{"formula": "InMg2", "sg": "I4/mmm", "xc": "optB88-vdW", "formation energy [eV atom⁻¹]": 0.0}
{"formula": "ZnRhMg", "sg": "I4mm", "xc": "LDA", "average DOS within approximately ±0.2 eV of the Fermi level [states/eV per atom]": 0.257, "mean carrier speed at the Fermi energy [10⁵ m/s]": 7.440, "ħω_p (directional average) [eV]": 5.253, "free-carrier plasma energy in the ab plane [eV]": 4.660, "ωp ∥ c [eV]": 6.273, "orientationally averaged ρλ figure of merit [10⁻¹⁶ Ω m²]": 13.91}
{"formula": "PbAgCsF6", "sg": "P312", "xc": "HSE06+BSE", "exciton binding energy (lowest direct state) [eV]": 1.979, "lowest dipole-allowed exciton energy [eV]": 1.478}
{"formula": "Mo2GaC", "sg": "P-6m2", "xc": "PBEsol", "volume [Å3/atom]": 13}
{"formula": "ZrWPtS6", "sg": "P3m1", "xc": "r2SCAN+rVV10", "mass density [g/cm3]": 6.153, "mean nearest-neighbour (NN) spacing [angstrom]": 2.455, "a [angstrom]": 3.492, "lattice parameter c [angstrom]": 16.93, "mean bond length between the W site and its 6 nearest neighbours [angstrom]": 2.460}
{"formula": "ordered GaP0.6As0.4", "sg": "I-4m2", "xc": "PBEsol", "G_Hill [GPa]": 49.00, "Hill-averaged Young's modulus [GPa]": 121.7, "C11 [GPa]": 152.5, "C12 [GPa]": 27.58, "C13 [GPa]": 55.64}
{"formula": "AlSBr", "sg": "Pmn21", "xc": "optB88-vdW", "volume [Å3/atom]": 26}
{"formula": "Al4GaIn3La2", "sg": "Amm2", "xc": "r²SCAN", "formation energy [eV atom⁻¹]": -0.4}
{"formula": "L12 Pd3Ti", "sg": "Pm-3m", "case": "+3% axial strain in the [111] direction", "xc": "LAK", "ΔE vs. the undeformed cell [meV per atom]": 10.11, "stress along the uniaxial loading direction (positive for tension) [GPa]": 6.775}
{"formula": "RbSrCaO6I", "sg": "R3", "case": "at 2.5 GPa", "xc": "PBEsol0", "calculated min. direct gap [eV]": 6.100}
{"formula": "dehydroxylated pyrophyllite (Al2Si4O11)", "sg": "P-1", "case": "+2.25% isotropic strain within the (001) plane", "xc": "evGW@r2SCAN", "calculated min. direct gap [eV]": 8.267}
{"formula": "Al2GaN2As", "sg": "I-4m2", "xc": "PBEsol", "ρ(300 K) [micro-ohm cm]": 55}